Computed values

crystal; system; method; remark; decadic logarithm of the uptake rate ratio r(Mo(110))/r(Si3N4) at 150 °C; decadic logarithm of the uptake rate ratio r(Mo(110))/r(Si3N4) at 250 °C; decadic logarithm of the uptake rate ratio r(Mo(110))/r(Si3N4) at 350 °C
bare Mo(110) versus amorphous Si3N4 with 4.3 NH2 and 4.3 NH per nm²; "initial uptake of (diisopropylamino)silane after the inhibitor (dimethylamino)trimethylsilane (100 Pa; a layer with a one-molecule gap in each cell wherever it stays), precursor partial pressure 10 Pa"; transition-state theory on r²SCAN+rVV10 (no better than guessing on published processes); "this method missed its lab check on sticking probabilities; first steps on ideal surfaces, not a film's selectivity; one patch of a glass that a learned potential made; the slab has a lower form; this approach missed its lab check on selectivity; uptake on Mo(110) may be too high; uptake on Si3N4 may be too low"; 12.6; 11.4; 10.6